Computed values

amorphous InGaZnO4 (cooled at 3 K/ps), O vacancy holding one H (charge 0; with one electron trapped on metals) / HSE06 on r2SCAN geometries (remark: not checked against measurements; a learned potential made the glass; such forms are almost never the stable ones; most sites may ionize in a larger cell) / site-averaged root-mean-square width of the overall ESR hyperfine envelope from In, Ga and H nuclei (6 sites) 269.8 mT / rms width of the whole ESR spectrum from In, Ga and H hyperfine splittings (smallest of 6 sites) 68.1 mT / σ of the entire EPR pattern (In, Ga and H hfs), max of 6 sites 765.1 mT / 1σ spread over 6 sites in the rms width of the full EPR spectrum due to In, Ga and H hyperfine splittings 250.0 mT